With r²SCAN, we obtain for HfNbMnFe (F$\bar{4}$3m, #216) a L* of 80, a color coordinate a* of 1, a color parameter b* of -3 and a C* value in CIELAB color space of 3.
With r²SCAN, we obtain for BaAlSi (P$\bar{6}$m2, #187) a L* of 67, a color coordinate a* of -1, a color parameter b* of 1 and a C* value in CIELAB color space of 1.
Calculations on Ag$_3$Te$_2$S (Cmcm, #63) with r2SCAN+rVV10 yield a L* of 59, a color coordinate a* of -5, a color parameter b* of 5 and a C* value in CIELAB color space of 8.
With r²SCAN, we obtain for CaFe$_3$Ge$_2$ (P6$_3$/mmc, #194) a L* of 76, a color coordinate a* of 3, a color parameter b* of 8 and a C* value in CIELAB color space of 9.